DFT results

## (101)-oriented alpha-cristobalite SiO₂ with 4.9 Q3 Si-OH surface sites per nm², band of the bend of OH bonded to Si (mixed with the Si-O stretch of OH bonded to Si; the lower in wavenumber of 2 such; 4 modes per cell) at the reacting site before the step O-H* + SiMe3Cl → O-SiMe2Cl* + CH4, 1.6 nm² surface cell
r2SCAN+rVV10 results
remark: not checked against measurements
absolute IR intensity A per cell (E-field perpendicular to the surface): 400 km/mol

## Si(100)-(2×1), with one H on each dimer atom, band of the bend of SiH bonded to three Si (4 modes per cell) at the reacting site before the step Si-H* + HfI4 → Si-HfI3* + HI, 1.2 nm² cell
rev-vdW-DF2 results
remark: not checked against measurements
absolute IR intensity A per cell (E-field perpendicular to the surface): 0.4 km/mol